[r²SCAN] amorphous Ga-Zn oxide (Ga:Zn = 5:1), O atom (bonded to 3 Ga at 1.83 to 1.88 Å), defect-free, quenched sample 5 (remark: such values missed their lab check; a learned potential made the glass): quadrupole coupling C_Q of ¹⁷O = 5.91 MHz, field-gradient asymmetry η = 0.34
[HSE06 at r²SCAN's lattice] rhombohedral lanthanum aluminium oxide (space group R-3c, #167), N–vacancy defect pair (N_O–V_O), defect charge +3, C1 point symmetry: bond length N-O (at the defect) = 1.578 Å
[PBEsol at r²SCAN's lattice] gallium mononitride, Mn–Be defect pair (Mn_Ga–Be_i), charge state +2, Cs symmetry: mean distance from Be to 3 N neighbours (for the defect's Be) = 1.678 Å
[B3LYP-D4/C-PCM with no outer waters] [TiO(C6H5O3)(OH)3]²⁻ in aqueous solution, distorted octahedral, singlet, ligand bound by 1 carbonyl O and 1 phenolic O; ligand, in any protonation state: maltolate: highest harmonic wavenumber = 3819 cm-1
[r²SCAN+rVV10] α-quartz SiO2(10-10) with 7.6 vicinal silanols per nm², etch step (*O)3Si(OH) + HF(g) + NH3(g) → (*O)3SiF + H2O(g) + NH3(g) (HF replacing OH, with NH3 as the proton's relay), 1.31 nm² supercell (remark: this method missed its lab check on barriers; a higher saddle may lie on the way; a proton is already shared or passed in the adsorbed state; the saddle covers only a later part of the step): activation barrier (from the adsorbed state) = 1.15 eV, overall barrier (largest rise from any state to a later one, desorption included) = 1.86 eV
[r²SCAN molecular dynamics] initially bare Si(100), with buckled dimers (p(2×2)), after adding 13.5 F per nm², one impact of a neutral 75 eV Ar atom, incident along the normal, aimed at a point 0.1 Å from the middle of the widest gap between the top atoms, on a line that passes 1.44 Å from F 0.5 Å below the top and 0.89 Å from Si 3.5 Å below the top, slab at 0 K, depths below the host's highest atom, negative above it (remark: one trajectory, not a mean): distance from the projectile to its nearest atom (at 21.5 fs) = 1.90 Å, distance from the projectile to its nearest atom (at 25.1 fs) = 2.08 Å, distance from the projectile to its nearest atom (at 32 fs) = 1.29 Å, distance from the projectile to its nearest atom (at 49.4 fs) = 2.23 Å, distance from the projectile to its nearest atom (at 166.3 fs) = 2.81 Å, distance from the projectile to its nearest atom (at 343.3 fs) = 2.83 Å
[HSE06] zircon-type hafnium(IV) silicate, B–Y defect pair (B_Si–Y_Hf), lowest-energy configuration for each charge state (remark: the pair may not be bound; not checked against measurements): change in formation energy at a hydrostatic volume change of -1.5% (charge -2, Fermi level at the valence band top) = 64 meV, change in formation energy at a hydrostatic volume change of +1.5% (charge -2, Fermi level at the valence band top) = -77 meV, change in formation energy at -2% biaxial strain in the (001) plane (charge -2, Fermi level at the valence band top) = 163 meV, change in formation energy at +2% biaxial strain in the (001) plane (charge -2, Fermi level at the valence band top) = -235 meV, change in formation energy at -1% strain under uniaxial stress along [100] in the most favourable orientation (charge -2, Fermi level at the valence band top) = 41 meV, change in formation energy at +1% strain under uniaxial stress along [100] in the most favourable orientation (charge -2, Fermi level at the valence band top) = -52 meV
[PBE0-D3(BJ) on r²SCAN+rVV10 geometries] amorphous SiOₓ with x = 1.5 (modelled as Si44O66), reaction Si-O + NH3 → Si-NH2 + H-O of one molecule with one Si-O bond, mean over 3 typical bonds (remark: barely checked against measurements; the glass is a bond-switching model; probably about 0.2 eV too low, to judge by coupled cluster on molecules): transition-state energy (relative to the free gas and the empty glass) = 1.88 eV